compound  symmetry  system  theory  remark  formation energy [eV]
AlZn7  C2/m  neutral V_Zn (next to 4 Al and 8 Zn), 32-atom host supercell, Al-rich regime  r²SCAN  doubtful  0.34
Ga2SrSe2Te2  Cccm  neutral Sr_Te, 28-atom supercell, referenced to the pure elements  HSE06  doubtful: it includes the strain energy of another functional's geometry  1.21